Crystal	Symmetry	Theory	Atomic volume [Å³ per atom]
Sn3S2Se	P-3m1	PET-OMAD-S (machine-learned potential)	24.5